Simulation summary

Compound  Space group  Case  Functional  Result
Ga1 N1  -  Li substitutional on Ga paired with an In substitutional on Ga, charge -1, spin 1/2, about Cs symmetry, nucleus: Li with 4 N at 1.95 to 2.36 Å, part of the defect, 2.36 Å from the atom with the most spin  HSE06 hybrid DFT  isotropic hyperfine constant a(⁷Li) -6.91 MHz; axial component b of the ⁷Li hyperfine tensor (A∥ = A_iso + 2b) 2.73 MHz; nuclear quadrupole coupling constant of lithium-7 -0.38 MHz; asymmetry parameter of the electric-field-gradient (EFG) tensor 0.02; spin-up minus spin-down electron count in the atom's Voronoi cell 0.020 electrons; site-projected net spin of s character (PAW sphere) -0.001 electrons
wurtzite AlN  P63mc  Li on Al's site next to Zn on Al's site, charge 0, spin 3/2, about Cs symmetry, nucleus: Li with 4 N at 1.96 to 2.13 Å, part of the defect, 2.13 Å from the atom with the most spin  PBEsol on HSE06 geometries  isotropic hyperfine constant a(⁷Li) -4.83 MHz; axial component b of the ⁷Li hyperfine tensor (A∥ = A_iso + 2b) -0.91 MHz; nuclear quadrupole coupling constant of lithium-7 0.09 MHz; spin-up minus spin-down electron count in the atom's Voronoi cell 0.088 electrons
β-Ga2O3  C2/m  Ca on Ga's site next to Li on Ga's site, charge -2, spin 1/2, on the Ga site with 4 O at a mean 1.84 Å and the Ga site with 6 O at a mean 2.00 Å, about C1 symmetry, nucleus: Li with 4 O at 1.84 to 1.95 Å, part of the defect, 1.95 Å from the atom with the most spin  r2SCAN on HSE06 geometries  isotropic hyperfine constant a(⁷Li) -3.46 MHz; axial component b of the ⁷Li hyperfine tensor (A∥ = A_iso + 2b) 3.03 MHz; nuclear quadrupole coupling constant of lithium-7 -0.17 MHz; spin-up minus spin-down electron count in the atom's Voronoi cell -0.001 electrons